Crystal	Case	Functional	Remark	Result
the gas-phase ion-pair formation e⁻ + TaHCl3 → TaHCl2⁺ + Cl⁻ + e⁻	-	ωB97M-V//ωB97X-D3(BJ)	not checked against measurements	thermochemical threshold energy at 0 K 8.84 eV
Br2 adsorbed on the clean NiAl(110) surface	coverage 1.08 per nm², reacted: split into 2 × Br (on Al and Ni), 1 Br-Br bond opened	r2SCAN+rVV10	-	shortest bond from adsorbate Br to surface Ni 2.54 Å; shortest bond from adsorbate Br to surface Al 2.51 Å
Al adatom on Al-terminated D513 Ni2Al3(10-10)	without reconstruction, thermodynamically most stable termination	r2SCAN	this method missed its lab check on pure metals' adatoms	migration barrier (along [010]) 0.61 eV; activation energy of diffusion, formation plus migration (along [010], stoichiometric crystal at 300 °C) 0.84 eV; migration barrier counted from the lowest metastable state on its path (along [010]) 0.57 eV; migration barrier (across [010]) 0.66 eV; activation energy of diffusion, formation plus migration (across [010], stoichiometric crystal at 300 °C) 0.89 eV
clean Si(100)-p(2×2) with buckled dimers	C atom (bonded to 3 H and Si; one of 3 alike) of intact adsorbed SiMe3(OH), θ = 0.85 nm⁻²	HSE06 ΔSCF on r2SCAN+rVV10 geometries	its lab check passed, but had no case like this; at best metastable, as a reacted form is lower	core-level C 1s binding energy (from the vacuum level of the adsorbate-free surface, calibrated to one measured line) 289.78 eV
C2/m β-Ga2O3 as a free-standing (-201) film of 6 cation layers	2×1 slab supercell, top and bottom each binding 2 HF per 45 Å² cell, (hkl) in the 12.2 × 3.0 × 5.8 Å setting	r2SCAN+rVV10	not checked against measurements	mean bond length of F bound to 2 cations (at the surface) 2.03 Å; mean Bader charge of F bound to 2 cations (at the surface) -0.77 e; mean bond length of F bound to 3 cations (at the surface) 2.09 Å; mean Bader charge of F bound to 3 cations (at the surface) -0.78 e; mean bond length of O bound to 3 cations (at the surface) 1.91 Å; mean Bader charge of O bound to 3 cations (at the surface) -1.29 e
amorphous HfO2 film surface with an areal OH density of 6.7/nm²	reaction O-H* + HfCp(NMe2)3 → O-Hf(C5H5)(NMe2)2* + HNMe2 (HfCp(NMe2)3 = (cyclopentadienyl)tris(dimethylamido)hafnium) at a full inhibitor layer of butyl(dimethylamino)dimethylsilane (bound by SiMe2(nBu)(NMe2) + H* → SiC6H15* + C2H7N; 2.5 per nm²), less one molecule per cell,, slab cell with a surface area of 1.19 nm²	r2SCAN+rVV10	not checked against measurements; one patch of a glass that a learned potential made	transition-state energy (relative to the separated reactants) -0.02 eV; activation barrier (from the adsorbed state) 0.94 eV; shift of the transition-state energy by the inhibitor (inhibited less uninhibited surface, each at its best site) 1.71 eV; reaction energy (from the separated reactants to the adsorbed products) -0.83 eV; reaction energy (from the separated reactants to the separated products) -0.90 eV
4H-silicon carbide	C-site Sn, 4H host, 1 × 10^20 cm^-3 spin-1/2 defects of charge +1 on hexagonal carbon sites, scattering by free electrons and holes omitted	r2SCAN + T-matrix and Boltzmann transport	this method missed its lab check on dopants that give free carriers; the defect's scattering is probably a little low; leaves out scattering by the defect's spin or reorientation; rough, as its electronic state depends on the k-points	mean phonon-defect scattering rate (2 THz) 3.1 ns⁻¹; mean phonon-defect scattering rate (3 THz) 63 ns⁻¹; mean phonon-defect scattering rate (4 THz) 650 ns⁻¹; mean phonon-defect scattering rate (6 THz) 140 ns⁻¹; mean phonon-defect scattering rate (8 THz) 190 ns⁻¹; mean phonon-defect scattering rate (12 THz) 140 ns⁻¹
isolated Zn⁰–Os⁰ atom pair	lowest-energy electronic solution found, head-on encounter, energy as E_CM	scalar-relativistic ωB97M-V	not checked against measurements	distance of closest approach (at 300 eV) 0.877 Å; distance of closest approach (at 1000 eV) 0.658 Å; distance of closest approach (at 3000 eV) 0.4848 Å